Crystal	Symmetry	Theory	Result
monoclinic AuBaSn₂	C2/c, No. 15	r2SCAN	average Bader volume of Ba 28.4 Å³; average Bader volume of Au 29.4 Å³; average Bader volume of Sn 29.9 Å³
rhombohedral BaBrSTl	R3m, No. 160	r²SCAN+rVV10	average Bader volume of Tl 35.8 Å³; average Bader volume of Ba 27.3 Å³; average Bader volume of S 34.3 Å³; average Bader volume of Br 42.0 Å³
monoclinic Ba₄Ir₃O₁₂Sr	C2/m, No. 12	r2SCAN	average volume per atom 15.3 Å3/atom
CuAu3Al	C2/m	r2SCAN	absolute value of the nuclear quadrupole coupling constant of aluminum 7.53 MHz; frequency of the uppermost Al NQR line 2.22 MHz
cubic EuKO₆RaW	F4̄3m, No. 216	r2SCAN	shortest W–O bond length 1.93 Å; shortest Eu–O bond length 2.30 Å; shortest K–O bond length 3.00 Å; shortest Ra–O bond length 3.00 Å
TiCo6P4	P-6m2	r2SCAN	imaginary dielectric function ε2 (interband only) at 3 eV 16; imaginary dielectric function ε2 (interband only) at 5 eV 9.2
monoclinic Ba₂O₈Ru₃	C2/m, No. 12	HSE06	calculated Eg^dir 1.95 eV
monoclinic Br₆Cu₂MnTl₂	C2/m, No. 12	r²SCAN+U+rVV10	thallium 6s occupation number per atom 2.0; DOS-weighted average of E − E_VBM over occupied Tl 6s states -4.63 eV; thallium 6p occupation number per atom 0.8; copper 3d occupation number per atom 9.8; DOS-weighted average of E − E_VBM over occupied Cu 3d states -1.12 eV; manganese 3d occupation number per atom 5.2
tetragonal Li₂NaSe₄Ta	P4̄2m, No. 111	HSE06	calculated Eg^dir 3.60 eV; calculated band gap with SOC 3.41 eV; calculated smallest same-k valence-to-conduction gap with SOC 3.57 eV
monoclinic MgTe₄Y₂	C2/m, No. 12	r²SCAN+rVV10	electric field gradient (EFG) Vzz at yttrium nuclei -0.90 ×10²¹ V/m²; yttrium electric field gradient (EFG) asymmetry parameter 0.56; electric field gradient (EFG) Vzz at magnesium nuclei -0.63 ×10²¹ V/m²; magnesium electric field gradient (EFG) asymmetry parameter 0.41; absolute value of the nuclear quadrupole coupling constant of magnesium 3.01 MHz; frequency of the uppermost Mg NQR line 0.875 MHz
tetragonal FeGaZr₄	P4/mcc, No. 124	r2SCAN	net magnetic moment μ 0.18 μ_B/atom
monoclinic Cs₂F₆KTl	C2/m, No. 12	r2SCAN	hole effective mass at 11° from the c axis 4.1 mₑ; hole mass along the b-axis 4.2 mₑ; hole effective mass at 11° from the normal to the bc plane 4.3 mₑ